Calculated properties

Within r²SCAN, tetragonal Cd2SeO (#115) (remark: doubtful) is found to have an orientationally averaged effective hole mass (harmonic average) of 1.025 m_0.
Within r²SCAN, orthorhombic Ag3AsS4 (#31) (at 0.5 GPa) (remark: doubtful) is found to have an orientationally averaged effective hole mass (harmonic average) of 0.631 m_0.
monoclinic HgCd5S3Te3 (#8) (-0.8% biaxial strain in the (001) plane) was studied in HLE17 (remark: doubtful), where its orientationally averaged effective hole mass (harmonic average) equals 0.352 m_0.
monoclinic Pb4CdTe2Se3 (#8) was studied in GLLB-SC, where its orientationally averaged effective hole mass (harmonic average) equals 0.399 m_0.
Within DFT-LDA, monoclinic ordered Ge0.125Si0.875 (#8) is found to have an orientationally averaged effective hole mass (harmonic average) of 0.198 m_0.
Within r2SCAN+D4, triclinic C16H11IS (#1) (remark: doubtful) is found to have an orientationally averaged effective hole mass (harmonic average) of 6.097 m_0.
Within r²SCAN, monoclinic PbZrSr2O6 (#14) (remark: doubtful) is found to have an orientationally averaged effective hole mass (harmonic average) of 1.219 m_0.
monoclinic C6H4S4 (#14) (at 6 GPa) was studied in mTASK, where its orientationally averaged effective hole mass (harmonic average) equals 1.359 m_0.
Within r2SCAN+D4, monoclinic C4H6N2Se3 (#14) (on the lattice of C4H6N2S3) is found to have an orientationally averaged effective hole mass (harmonic average) of 2.571 m_0.
Within AM05, Ag3AsO3 (R3c) is found to have an orientationally averaged effective hole mass (harmonic average) of 1.060 m_0.
monoclinic AlCdAgTe3 (#8) (+0.8% biaxial strain in the (001) plane) was studied in DFT-LDA (remark: doubtful), where its orientationally averaged effective hole mass (harmonic average) equals 0.652 m_0.
Within r²SCAN, orthorhombic Al2Ca2O5 (#46) (at 8 GPa) (remark: doubtful) is found to have an orientationally averaged effective hole mass (harmonic average) of 1.284 m_0.
Within GLLB-SC, chalcopyrite ZnSiP2 is found to have an orientationally averaged effective hole mass (harmonic average) of 0.328 m_0. In the lab, ZnSiP2 (I-42d) shows a hole mass of 0.4 m_e.
Within r²SCAN, SnSi2O6 (C222) (at 5 GPa) (remark: doubtful) is found to have an orientationally averaged effective hole mass (harmonic average) of 1.688 m_0.
tetragonal LiAgBa2Te2F2 (#115) was studied in rSCAN, where its orientationally averaged effective hole mass (harmonic average) equals 0.567 m_0.
Within GGA-PBEsol, monoclinic SnSr2F8 (#12) (remark: doubtful) is found to have an orientationally averaged effective hole mass (harmonic average) of 2.451 m_0.
tetragonal Ga2Se2Te (#109) (+0.75% biaxial strain in the (001) plane) was studied in r2SCAN+D3(BJ) (remark: doubtful), where its orientationally averaged effective hole mass (harmonic average) equals 0.524 m_0.
Within revTPSS, cubic Al4CoMgO8 (#216) is found to have an orientationally averaged effective hole mass (harmonic average) of 4.014 m_0 and a largest local magnetic moment (spin contribution) of 2.558 μB.
Within GGA-PBEsol, hexagonal Ga4SiC4 (#186) (+1.5% biaxial strain in the (0001) plane) is found to have an orientationally averaged effective hole mass (harmonic average) of 0.471 m_0 and an average in-plane stress (σxx + σyy)/2 (tensile > 0) of 6.277 GPa.
monoclinic CdPb5Se6 (#12) was studied in EV93, where its orientationally averaged effective hole mass (harmonic average) equals 0.486 m_0.
Within EV93, cubic MnTlBr3 (#221) is found to have an orientationally averaged effective hole mass (harmonic average) of 0.887 m_0 and a largest local magnetic moment (spin contribution) of 4.358 μB.
tetragonal Bi4Pt4Ti3 (#121) was studied in r²SCAN, where its orientationally averaged effective hole mass (harmonic average) equals 0.582 m_0.
Within WC, cubic Na3TeF (#221) (+1% biaxial strain in the (001) plane) is found to have an orientationally averaged effective hole mass (harmonic average) of 0.782 m_0.
monoclinic C4H3OsO4P (#9) (on the lattice of C4H3FeO4P) was studied in r2SCAN+rVV10 (remark: doubtful), where its orientationally averaged effective hole mass (harmonic average) equals 4.554 m_0.